Computed values

compound & symmetry & case & functional & remark & result & lab value \\
\hline
TaNb & P4/nmm & on the lattice of TaMo & LDA & - & density of states within about 0.2 eV of the Fermi energy 1.255 states/eV per atom; mean carrier speed at the Fermi energy 5.465 10⁵ m/s & - \\
TiPtAl2 & P3m1 & - & PBEsol & - & volume 15.5 Å^3/atom & - \\
LiPN$_2$ & I$\bar{4}$2d & uniaxial [100] strain of +2%, laterally clamped & r2SCAN & doubtful & hole conductivity effective mass (directional harmonic mean) 1.208 mₑ & - \\
HfSiC$_2$ & R3m & (0001) plane strained biaxially by +2.4% & r2SCAN & - & lattice parameter a 3.378 Å; lattice constant c 16.47 Å; mass density 7.057 g/cm3; mean NN distance 1.979 Å; min. Hf–1NN distance 2.116 Å; longest Hf bond length in the first coordination shell 2.200 Å & - \\
ordered Hf$_{0.5}$Ti$_{0.5}$B & P4/mmm & - & PET-OMat-S (machine-learned potential) & - & K$_0$ 178 GPa & - \\
zinc-blende AlN & - & - & PBEsol on HSE06 bands + SOC & - & direction-averaged hole drift mobility at 300 K 26.30 cm2/V·s & AlN (P63mc): hole mobility = 14 cm²/(V s) (298 K) \\
Ta$_2$VN$_3$ & P$\bar{6}$ & - & r2SCAN & - & calculated band gap 0.00 eV & - \\
AlB$_2$N$_2$P & I$\bar{4}$m2 & -3.6% strain applied along the [100] axis & PET-MAD-S 1.6 (machine-learned potential) & - & Tr(κ$_L$)/3 at 300 K 69.99 W/mK; κ$_{ph}$(300 K) perpendicular to the c axis 77.11 W/mK; lattice thermal conductivity κ$_L$ along c at 300 K 55.75 W/mK; direction-averaged lattice contribution to the thermal conductivity at 300 K with every element isotopically pure 72.53 W/mK & - \\